When W segregant at the Σ3 (111)[1-10] STGB in bcc Mo (one impurity atom per 0.69 nm²) is calculated with r2SCAN (remark: not checked against measurements), the FS segregation energy with the solute in its most stable site on either fracture surface, substitutional site in bulk Mo as zero (negative = bound) is 0.03 eV.